compound  symmetry  system  method  remark  result
Li2NbBiO6  R3, No. 146  (0001) plane strained biaxially by +2%  CHGNet 0.3.0 (machine-learned potential)  -  E_strained − E_unstrained 3.474 meV atom⁻¹; average in-plane stress (tensile positive) 2.010 GPa
GaPb3  P63/mmc, No. 194  (0001) plane strained biaxially by +2%  GGA-PBE  doubtful  E_strained − E_unstrained 5.079 meV atom⁻¹
tetragonal perovskite barium titanate  -  +1.2% strain applied along the [001] axis  GGA-PBE  -  E_strained − E_unstrained 0.180 meV atom⁻¹; stress along the uniaxial loading direction (positive for tension) 0.567 GPa
MgZnO2  R3m  -1.6% biaxial strain in the (0001) plane  rigid-ion Morse (force field)  -  E_strained − E_unstrained 4.557 meV atom⁻¹; average in-plane stress (tensile positive) -3.901 GPa
ScInGa2O6  R3, No. 146  (0001) plane strained biaxially by +1.6%  SevenNet-l3i5 (machine-learned potential)  -  E_strained − E_unstrained 6.168 meV atom⁻¹; average in-plane stress (tensile positive) 5.386 GPa
Pd2TeSeS2  -  two-dimensional (2D) nanosheet, biaxially strained in plane by -1%  GGA-PBEsol  doubtful: it includes the strain energy of another functional's geometry  E_strained − E_unstrained -2.704 meV atom⁻¹
MgCd2ZnTe4  Cm, No. 8  +0.5% strain applied along the [001] axis  MACE-MPA-0+D3(BJ) (machine-learned potential)  -  E_strained − E_unstrained 0.096 meV atom⁻¹; stress along the uniaxial loading direction (positive for tension) 0.189 GPa
NbWSe4  C2/m, No. 12  (100) plane strained biaxially by +2%  PBE+D3(BJ)  -  E_strained − E_unstrained 9.971 meV atom⁻¹; average in-plane stress (tensile positive) 3.863 GPa
wurtzite InN  P63mc  +1.5% biaxial strain in the (0001) plane  MACE-MPA-0 (machine-learned potential)  -  E_strained − E_unstrained 4.927 meV atom⁻¹; average in-plane stress (tensile positive) 3.186 GPa
CdHgSe2  P3m1, No. 156  (11-20) plane strained biaxially by -3%  PBE+D3  -  E_strained − E_unstrained 7.687 meV atom⁻¹; average in-plane stress (tensile positive) -1.267 GPa
α-cesium tin iodide  Pm-3m, No. 221  +0.8% strain applied along the [001] axis  GGA-PBEsol  -  E_strained − E_unstrained 0.363 meV atom⁻¹; stress along the uniaxial loading direction (positive for tension) 0.338 GPa
SnGeO4  Pnc2, No. 30  (001) plane strained biaxially by -1.5%  PET-MAD-S 1.6+D3(BJ) (machine-learned potential)  -  E_strained − E_unstrained 6.042 meV atom⁻¹; average in-plane stress (tensile positive) -6.189 GPa
Hg6Si2O7  C2/m  +1.6% uniaxial strain along [100]  PET-MAD-S 1.6+D3(BJ) (machine-learned potential)  -  E_strained − E_unstrained 1.702 meV atom⁻¹; stress along the uniaxial loading direction (positive for tension) 2.375 GPa
CoZnO2  P3m1, No. 156  (0001) plane strained biaxially by -2.4%  rigid-ion Morse (force field)  -  E_strained − E_unstrained 7.897 meV atom⁻¹; average in-plane stress (tensile positive) -4.665 GPa
ZrMo3S8  Pmm2, No. 25  (010) plane strained biaxially by +1.2%  GFN1-xTB (tight binding)  doubtful: it relaxed to a cell whose proportions differ from the given one's by over 8%  E_strained − E_unstrained 2.873 meV atom⁻¹; average in-plane stress (tensile positive) 2.027 GPa
Al2AsSb  F-43m, No. 216  (001) plane strained biaxially by -1.5%  MACE-MPA-0 (machine-learned potential)  -  E_strained − E_unstrained 2.934 meV atom⁻¹; average in-plane stress (tensile positive) -1.198 GPa